- SrCaZnSb2 (Cmc21), at 300 K: r2SCAN+rVV10 lattice thermal conductivity 1.8 W/(m K), isotopically pure lattice thermal conductivity 1.8 W/(m K), lattice thermal conductivity in 100 nm grains 1.4 W/(m K), lattice thermal diffusivity 1.3 mm²/s, isochoric heat capacity 1.37 MJ/(m³ K), heat capacity weighted anharmonic linewidth percent of frequency 1.8